## InSnSb [F-43m]
PET-OMat-S (machine-learned potential) results
minimum optical phonon frequency ω_min at the Γ point (imaginary modes negative): 55.67 1/cm

## Ca2P2SSr2 [I4/mmm, tetragonal]
LDA results
ΔHf: -1.29 eV/atom

## Cl6TiZr [Fm-3m, cubic]
r²SCAN results
remark: not the ground state
theoretical density: 2.413 g/cm^3
mean distance to the closest neighbouring atom: 2.471 Å
lattice parameter a: 9.893 Å
avg. distance from Cl to its 2 NNs: 2.473 Å

## Hg3MgS5Zn [R3m, rhombohedral]
PBEsol results
remark: without LO-TO splitting
ω_max(Γ): 365 1/cm